| compound | method | result |
|---|---|---|
| SrSn0.5Ti0.5O3/SrSn0.25Ti0.75O3 on SrSn0.5Ti0.5O3(001) | a dielectric-dependent hybrid + SOC | valence band lineup (SrSn0.5Ti0.5O3 measured from SrSn0.25Ti0.75O3) -0.319 eV; computed energy gap of SrSn0.5Ti0.5O3 5.25 eV; computed energy gap of SrSn0.25Ti0.75O3 3.74 eV |
| strontium stannate/BaxCa1−xHfO3 (x = 0.5) grown on LaScO3(001) | a dielectric-dependent hybrid + SOC | valence band lineup (SrSnO3 measured from Ba0.5Ca0.5HfO3) -0.156 eV; computed energy gap of SrSnO3 4.25 eV; computed energy gap of Ba0.5Ca0.5HfO3 6.01 eV |
| YGaO3/calcium titanate grown on YGaO3(001) | a dielectric-dependent hybrid + SOC | valence band lineup (YGaO3 measured from CaTiO3) -0.313 eV; computed energy gap of YGaO3 6.49 eV; computed energy gap of CaTiO3 3.93 eV |
| BaxSr1−xTiO3 (x = 0.5)/potassium niobate grown on Ba0.5Sr0.5TiO3(001) | a dielectric-dependent hybrid + SOC | valence band lineup (Ba0.5Sr0.5TiO3 measured from KNbO3) 0.182 eV; computed energy gap of Ba0.5Sr0.5TiO3 3.29 eV; computed energy gap of KNbO3 2.94 eV |